When LiPbIrH6 [F-43m] is calculated with PBEsol, the lowest zone-center optical phonon frequency (negative if imaginary) is 54.92 cm-1, the average high-frequency dielectric constant is 6.120, the n_avg (long-wavelength limit, mean over directions) is 2.474 and the Δn (ne − no) is 0.000.

When NiLi7 [Fm-3m, No. 225] is calculated with PET-OMat-S (machine-learned potential), the lowest zone-center optical phonon frequency (negative if imaginary) is 94.60 cm-1.

When TlRbBi2S4 [C2, No. 5] is calculated with HSE06, the lowest zone-center optical phonon frequency (negative if imaginary) is 29.07 cm-1.

We ran r²SCAN on NaBiSe2 [R-3m] (on the lattice of NaErSe2) and found that its lowest zone-center optical phonon frequency (negative if imaginary) is 78.15 cm-1.

When Hf3GeO8 [Pmmm, No. 47] is calculated with r²SCAN, the lowest zone-center optical phonon frequency (negative if imaginary) is 57.75 cm-1.

We ran PET-OMAD-S (machine-learned potential) on Au2InSn2Sb [P-4m2, No. 115] and found that its lowest zone-center optical phonon frequency (negative if imaginary) is 35.21 cm-1.

We ran r²SCAN on ordered Sc0.5Al0.5N [P3m1, No. 156] (biaxially strained by -0.8% in the (0001) plane) and found that its lowest zone-center optical phonon frequency (negative if imaginary) is 105.5 cm-1, its κl,avg (300 K) is 65.05 W/m·K, its 300 K lattice thermal conductivity (LTC) transverse to the c axis is 79.23 W/m·K, its lattice thermal conductivity κL along c at 300 K is 36.70 W/m·K and its mean phonon thermal conductivity κph at 300 K, excluding phonon-isotope scattering is 65.09 W/m·K.

When ScAgW2O8 [I-4m2, No. 119] (at a pressure of 7.5 GPa) is calculated with PBEsol, the lowest zone-center optical phonon frequency (negative if imaginary) is -62.98 cm-1.

When ordered Mg0.75Hg0.25S [Cmmm, No. 65] (under +1.8% shear between [100] and [010]) is calculated with PBEsol, the lowest zone-center optical phonon frequency (negative if imaginary) is 12.71 cm-1.

When PtB [Cmcm] is calculated with r²SCAN, the lowest zone-center optical phonon frequency (negative if imaginary) is -122.0 cm-1.

When Pb3HgSTe3 [Amm2, No. 38] is calculated with PBEsol, the lowest zone-center optical phonon frequency (negative if imaginary) is 25.85 cm-1, the κl,avg (300 K) is 0.760 W/m·K and the mean phonon thermal conductivity κph at 300 K, excluding phonon-isotope scattering is 0.763 W/m·K.

When LaLuCu2O2Te2 [P4mm, No. 99] is calculated with PBEsol, the lowest zone-center optical phonon frequency (negative if imaginary) is 44.34 cm-1.